Computed values

* BaAgSb in P-6m2: r2SCAN+rVV10 electron DOS effective mass 1.7 m0, conduction band effective density of states N_c at room temperature 5.5e+19 per cm³, energy distance from the lowest conduction band to the next 0.01 eV, m_h 0.17 m0, m*_DOS,h 0.33 m0, valence-band effective DOS at room temperature 4.8e+18 per cm³
* Be2Sn2AsP3 in C2: r²SCAN electron DOS effective mass 0.76 m0, conduction band effective density of states N_c at room temperature 1.7e+19 per cm³, energy distance from the lowest conduction band to the next 0.05 eV, m_h 0.34 m0, m*_DOS,h 0.43 m0, valence-band effective DOS at room temperature 7.2e+18 per cm³
* CsRbK2V2O7 in C2/m: r²SCAN electron DOS effective mass 3.6 m0, conduction band effective density of states N_c at room temperature 1.7e+20 per cm³, energy distance from the lowest conduction band to the next 0.05 eV, m_h 7.9 m0, m*_DOS,h 6.1 m0, valence-band effective DOS at room temperature 3.8e+20 per cm³
* Na2La(CO3)(PO4) in P21/m: r²SCAN electron DOS effective mass 2.7 m0, conduction band effective density of states N_c at room temperature 1.1e+20 per cm³, energy distance from the lowest conduction band to the next 0.12 eV, m_h 12 m0, m*_DOS,h 14 m0, valence-band effective DOS at room temperature 1.4e+21 per cm³
* C11H16Cl3N5Pd in P-1: r2SCAN+rVV10 electron DOS effective mass 4.9 m0, conduction band effective density of states N_c at room temperature 2.7e+20 per cm³, energy distance from the lowest conduction band to the next 0.01 eV, m_h 18 m0, m*_DOS,h 13 m0, valence-band effective DOS at room temperature 1.1e+21 per cm³
* MgTi2O4 in P1: r2SCAN+U electron DOS effective mass 3.6 m0, conduction band effective density of states N_c at room temperature 1.7e+20 per cm³, spacing of the two lowest conduction bands in the spin channel of the CBM 0.08 eV, m_h 9.9 m0, m*_DOS,h 13 m0, valence-band effective DOS at room temperature 1.2e+21 per cm³
* Cs2CoSe2 in Ibam: r2SCAN+rVV10 electron DOS effective mass 6.8 m0, conduction band effective density of states N_c at room temperature 4.4e+20 per cm³, spacing of the two lowest conduction bands in the spin channel of the CBM 0.00 eV, m_h 4.2 m0, m*_DOS,h 8.8 m0, valence-band effective DOS at room temperature 6.6e+20 per cm³
* Y2Pa2Se7 in Imm2: r²SCAN electron DOS effective mass 2.2 m0, conduction band effective density of states N_c at room temperature 8.2e+19 per cm³, spacing of the two lowest conduction bands in the spin channel of the CBM 0.00 eV, m_h 5.2 m0, m*_DOS,h 6.6 m0, valence-band effective DOS at room temperature 4.2e+20 per cm³
* Sr2Cr3O8 in P-1: r2SCAN+U electron DOS effective mass 2.9 m0, conduction band effective density of states N_c at room temperature 1.3e+20 per cm³, spacing of the two lowest conduction bands in the spin channel of the CBM 0.30 eV, absolute energy difference between the majority- and minority-spin conduction band edges 1.86 eV, m_h 3.1 m0, m*_DOS,h 3.4 m0
* Cs2ReO3Cl3 in Pnma: r2SCAN+rVV10 electron DOS effective mass 11 m0, conduction band effective density of states N_c at room temperature 9.3e+20 per cm³, energy distance from the lowest conduction band to the next 0.00 eV, m_h 2.1 m0, m*_DOS,h 8.6 m0, valence-band effective DOS at room temperature 6.3e+20 per cm³
* (NH4)2SO3·H2O in P21/c: r2SCAN+rVV10 electron DOS effective mass 1.3 m0, conduction band effective density of states N_c at room temperature 3.6e+19 per cm³, energy distance from the lowest conduction band to the next 0.28 eV, m_h 18 m0, m*_DOS,h 14 m0, valence-band effective DOS at room temperature 1.3e+21 per cm³
* NaScB14 in Imma: r²SCAN electron DOS effective mass 0.41 m0, conduction band effective density of states N_c at room temperature 6.5e+18 per cm³, energy distance from the lowest conduction band to the next 0.79 eV, m_h 0.74 m0, m*_DOS,h 1.1 m0, valence-band effective DOS at room temperature 3e+19 per cm³
* Ba2GeTe4 in Ama2: r2SCAN+rVV10 electron DOS effective mass 0.34 m0, conduction band effective density of states N_c at room temperature 5e+18 per cm³, energy distance from the lowest conduction band to the next 0.84 eV, m_h 0.97 m0, m*_DOS,h 1.2 m0, valence-band effective DOS at room temperature 3.5e+19 per cm³
* Ca3Ce2HfP6 in C2/m: r²SCAN electron DOS effective mass 4.2 m0, conduction band effective density of states N_c at room temperature 2.2e+20 per cm³, energy distance from the lowest conduction band to the next 0.00 eV, m_h 0.94 m0, m*_DOS,h 1.5 m0, valence-band effective DOS at room temperature 4.7e+19 per cm³
* LiEuBS3 in Pnma: r²SCAN electron DOS effective mass 0.86 m0, conduction band effective density of states N_c at room temperature 2e+19 per cm³, spacing of the two lowest conduction bands in the spin channel of the CBM 0.11 eV, absolute energy difference between the majority- and minority-spin conduction band edges 0.22 eV, m*_DOS,h 37 m0, valence-band effective DOS at room temperature 5.7e+21 per cm³
* Li2HgI4 in I-42m: r2SCAN+rVV10 electron DOS effective mass 0.53 m0, conduction band effective density of states N_c at room temperature 9.7e+18 per cm³, energy distance from the lowest conduction band to the next 2.20 eV, m_h 1.3 m0, m*_DOS,h 2.1 m0, valence-band effective DOS at room temperature 7.4e+19 per cm³
* SrTbCuTe3 in Cmcm: r2SCAN+rVV10 electron DOS effective mass 0.64 m0, conduction band effective density of states N_c at room temperature 1.3e+19 per cm³, energy distance from the lowest conduction band to the next 0.29 eV, m_h 0.56 m0, m*_DOS,h 0.93 m0, valence-band effective DOS at room temperature 2.3e+19 per cm³
* CaBi2SnO6 in R3: r²SCAN electron DOS effective mass 2.2 m0, conduction band effective density of states N_c at room temperature 8.1e+19 per cm³, energy distance from the lowest conduction band to the next 0.72 eV, m_h 11 m0, m*_DOS,h 18 m0, valence-band effective DOS at room temperature 1.9e+21 per cm³
* KCdAsO4 in R-3: r²SCAN electron DOS effective mass 0.47 m0, conduction band effective density of states N_c at room temperature 8.1e+18 per cm³, energy distance from the lowest conduction band to the next 2.11 eV, m_h 10 m0, m*_DOS,h 13 m0, valence-band effective DOS at room temperature 1.2e+21 per cm³
* Ra2PCl in R-3m: r2SCAN+rVV10 electron DOS effective mass 1.1 m0, conduction band effective density of states N_c at room temperature 3.1e+19 per cm³, energy distance from the lowest conduction band to the next 2.17 eV, m_h 6.4 m0, m*_DOS,h 16 m0, valence-band effective DOS at room temperature 1.6e+21 per cm³
* rutile ZnF2 in P42/mnm: r²SCAN electron DOS effective mass 0.45 m0, conduction band effective density of states N_c at room temperature 7.6e+18 per cm³, m_h 2.8 m0, m*_DOS,h 4.7 m0, valence-band effective DOS at room temperature 2.5e+20 per cm³, energy separation between the two highest valence bands 0.00 eV
* LiPb2IO6 in C2/m: r²SCAN electron DOS effective mass 1.2 m0, conduction band effective density of states N_c at room temperature 3.4e+19 per cm³, energy distance from the lowest conduction band to the next 2.98 eV, m_h 1.7 m0, m*_DOS,h 4.7 m0, valence-band effective DOS at room temperature 2.6e+20 per cm³
* Ag25Bi3O18 in P-3: r²SCAN electron DOS effective mass 0.96 m0, conduction band effective density of states N_c at room temperature 2.4e+19 per cm³, energy distance from the lowest conduction band to the next 1.48 eV, m_h 8.4 m0, m*_DOS,h 7.6 m0, valence-band effective DOS at room temperature 5.2e+20 per cm³
* CsMnCmSe3 in Cmcm: r2SCAN+rVV10 electron DOS effective mass 4.9 m0, conduction band effective density of states N_c at room temperature 2.7e+20 per cm³, spacing of the two lowest conduction bands in the spin channel of the CBM 0.01 eV, m_h 3.6 m0, m*_DOS,h 5.4 m0, valence-band effective DOS at room temperature 3.1e+20 per cm³